{"formula": "Si₄GeC₃", "sg": "P4̄3m, cubic", "xc": "DFT-r2SCAN", "remark": "doubtful: it includes the strain energy of another functional's geometry", "E_mix (ref. SiC and SiGe, both F4̄3m) [meV per atom]": 427.1}
{"formula": "GaAlBAs3", "sg": "P3m1", "case": "(11-20) surface, 7.7 Å film", "xc": "HSE06@PBE", "ionization energy [eV]": 5.4}
{"formula": "BaFe2Al9", "sg": "P6/mmm", "case": "Ga substituting for Fe, 1 in 4", "xc": "DFT-PBEsol", "remark": "doubtful: it includes the strain energy of another functional's geometry", "substitution energy [eV]": 1.6}
{"formula": "ordered Mg₀.₅Zn₀.₅O (010)", "sg": "Cm, monoclinic", "case": "film thickness 5.0 Å", "xc": "HSE06@PBE", "computed bandgap energy [eV]": 3.8, "experimental value": "Mg0.5Zn0.5O (alloy): band gap 4.5 eV (film)"}
{"formula": "FeNiSn₂", "sg": "P6/mmm, hexagonal", "xc": "DFT-PBE", "DOS within ~0.4 eV of EF [states/eV per atom]": 0.693, "electron spin polarization in an energy window around EF [%]": -12.16, "maximum local spin moment [Bohr magnetons]": 2.166}
{"formula": "GeBi2Sb2Te7", "sg": "P3m1", "case": "neutral Sb-on-Te antisite (site 5 of 7), 36-atom cell", "xc": "rVV10", "mean outward displacement of first-shell atoms from the defect site [Å]": -0.084, "maximum host-atom displacement [Å]": 0.126}
{"formula": "SbBN₂", "sg": "P3m1, trigonal", "xc": "optB88-vdW", "remark": "doubtful: the average over energy may be far from the value at the Fermi level itself, and can even change the other way", "DOS within ~0.4 eV of EF [states/eV per atom]": 0.035}
{"formula": "KNi₂S₂ (101)", "sg": "I4/mmm, tetragonal", "case": "film thickness 11.0 Å", "xc": "DFT-PBE", "surface energy γ [J/m^2]": 0.3}